Simulation summary

crystal & symmetry & functional & calculated electronic band gap Eg with SOC included [eV] \\
\hline
CaMg4Ir & Pmma, orthorhombic & DFT-r2SCAN & 0.00 \\
Pd5PtAu2 & Pbam, orthorhombic & DFT-r2SCAN & 0.00 \\
BaMg2AuGe & I4mm, tetragonal & DFT-r2SCAN & 0.00 \\
LaPt5Sb & R-3, rhombohedral & DFT-HSE06 & 0.00 \\
La2EuRhPt2Pb3 & Amm2 & DFT-r2SCAN & 0.00 \\
Tl2RhS3 & P21/m, monoclinic & DFT-HSE06 & 0.00 \\
Ba2PtAu3Sn4 & P-4m2, tetragonal & DFT-r2SCAN & 0.00 \\
Mg3AgAu6 & P21/m & DFT-r2SCAN & 0.00 \\
Hf3C2As & P63/mmc, hexagonal & DFT-r2SCAN & 0.00 \\
Li3Pd2Sb & I41/amd, tetragonal & DFT-r2SCAN & 0.00 \\
BaSn & Cmcm, orthorhombic & DFT-r2SCAN & 0.00 \\
Y6IrSb2 & P-62m & r²SCAN+rVV10 & 0.00 \\
TlBa2Cu2AmO7 & Pmm2, orthorhombic & r²SCAN+U & 0.00 \\
Ca4Pt3Cu & Pmm2 & DFT-r2SCAN & 0.00 \\
Fr2TlCuBr6 & Fm-3m, cubic & DFT-HSE06 & 0.00 \\
Np2Au3Al4Si2 & Cmmm, orthorhombic & DFT-r2SCAN & 0.00 \\
Pd2AuO4 & I41/a & DFT-HSE06 & 0.00 \\
BiHfS3 & Pnma, orthorhombic & r²SCAN+rVV10 & 0.00 \\
Y4Au5Zn3 & Pm, monoclinic & DFT-r2SCAN & 0.00 \\
W2Mn5SiB2 & P4/mbm, tetragonal & DFT-r2SCAN & 0.00 \\
ThZn4 & I4/mmm, tetragonal & DFT-r2SCAN & 0.00 \\
Sr2MgSbO6 & Fm-3m, cubic & DFT-r2SCAN & 0.00 \\
HfMoMn & Imma, orthorhombic & DFT-r2SCAN & 0.00 \\
TaMo3B2C2 & Amm2, orthorhombic & DFT-r2SCAN & 0.00 \\